Simulation summary

bare (001)-oriented monoclinic ZrO$_2$ surface, etch step *Zr + *OH + HBr(g) → *Zr-Br + H2O(g) (HBr turning OH into H2O; once the site has reacted with 1 HBr), lateral cell size: 1.07 nm² by r²SCAN+rVV10 (remark: the path doesn't form the gaseous product; the surface is metastable, as it has a lower form) => Zr-Br distance at the transition state (a bond that the reaction forms) 3.07 Å, O-H distance at the transition state (a bond that the reaction forms) 1.39 Å, scissile Br–H bond length in the transition structure 1.58 Å, transition-state O-Zr bond length, shorter of the two bonds broken 2.20 Å, transition-state O-Zr bond length, longer of the two bonds broken 2.44 Å, TS imag. freq. (lower limit) 417 cm⁻¹